DFT results

formula	symmetry	system	functional	remark	E − E(P-3m1 order, 29% unlike pairs) [meV atom⁻¹]
Pb2Bi2S5	#156	P3m1 site ordering, fraction of unlike pairs = 36%	PET-OMAD-S (machine-learned potential)	doubtful: it includes the strain energy of another functional's geometry	19.16